{"formula": "RuSi", "sg": "Pm-3m", "case": "V migration by the vacancy mechanism, on Si's site, paired with a vacancy of Si, rich limits set by the pure elements or spontaneous vacancies, ignoring other compounds", "xc": "RPBE on r2SCAN geometries", "remark": "the same calculation in r2SCAN missed its lab check; the lone guest isn't fully relaxed; a moment differs between the k-meshes; diffusion in real samples may be far faster", "activation energy of diffusion with equilibrium vacancies, Ru-rich [eV]": 3.42, "activation energy of diffusion with equilibrium vacancies, Si-rich [eV]": 3.89}
{"formula": "titanium monosilicide", "sg": "No. 62", "case": "Ni diffusion via vacancies, on Si's site, paired with a vacancy of Si, axes b < c < a, rich limits set by the pure elements or spontaneous vacancies, ignoring other compounds", "xc": "r2SCAN meta-GGA", "remark": "this method missed its lab check; an upper bound; diffusion in real samples may be far faster", "activation energy of diffusion with equilibrium vacancies, Ti-rich [eV]": 3.98, "activation energy of diffusion with equilibrium vacancies, Si-rich [eV]": 5.59}
{"formula": "titanium disilicide", "sg": "No. 63", "case": "Fe diffusion via vacancies, on Ti's site, paired with a vacancy of Ti, axes a < c < b, rich limits set by the pure elements or spontaneous vacancies, ignoring other compounds", "xc": "optB86b-vdW on r2SCAN geometries", "remark": "the same calculation in r2SCAN missed its lab check; an upper bound; diffusion in real samples may be far faster", "activation energy of diffusion with equilibrium vacancies, Ti-rich [eV]": 6.48, "activation energy of diffusion with equilibrium vacancies, Si-rich [eV]": 4.79}